Calculated properties

r2SCAN gives cubic C6CoCs2N6Na [Fm-3m] (+3.6% (001) biaxial strain, out-of-plane dimension fixed) a computed band gap of 4.7 eV.

PBEsol predicts that monoclinic Ag2Ga2S5Zn [Cm] (biaxial ε∥ = -1.5%, (001) plane) has a hole effective mass mh* harmonically averaged over directions of 0.706 m_0, an elastic strain energy of 2.568 meV/atom and an average in-plane stress (tensile positive) of -1.268 GPa.

SevenNet-l3i5 (machine-learned potential) predicts that cubic TaZn2 [Fd-3m] has a Voigt–Reuss–Hill shear modulus of 54.71 GPa, a Young's modulus (Voigt–Reuss–Hill average) of 145.7 GPa, an elastic modulus C11 of 226.6 GPa, an elastic modulus C12 of 102.7 GPa, an elastic modulus C44 of 50.36 GPa and a polycrystalline Poisson's ratio ν (Hill average) of 0.331.

r2SCAN gives trigonal CoO6P2 [P-31m] (in the CoAs2O6 lattice) a Voigt–Reuss–Hill shear modulus of 72.47 GPa, a Young's modulus (Voigt–Reuss–Hill average) of 175.9 GPa, an elastic modulus C11 of 298.9 GPa, an elastic modulus C12 of 91.70 GPa, an elastic modulus C13 of 10.77 GPa and an elastic modulus C33 of 165.4 GPa.

SCAN gives HfCl4 [P2/c] (+2% biaxial strain in the (001) plane, other dimensions held) a conduction-band effective mass of 2.81 m_0.

PBEsol gives cubic BiLa [Pm-3m] a volume per atom of 32 Å^3/atom.

HSE06 gives AlB3As4 [R3m] (+3% uniaxial strain along [1-100], other dimensions held) a computed min. direct gap of 1.362 eV, an elastic strain energy of 10.34 meV/atom and a σ_uniaxial (tensile > 0) of 6.877 GPa.

PBEsol predicts that monoclinic AgCu5Ni2 [C2/m] (biaxial ε∥ = +2%, (010) plane) (remark: doubtful: the average over energy may be far from the value at the Fermi level itself, and can even change the other way) has a DOS near EF (about ±0.2 eV) of 0.558 states/eV per atom.